Simulation summary

Compound, Space group, Functional, Mean Mo Bader volume [Å3], Mean Ni Bader volume [Å3], Mean Pd Bader volume [Å3]
MoNi2Pd, P4/mmm, r²SCAN, 13.5, 11.4, 15.0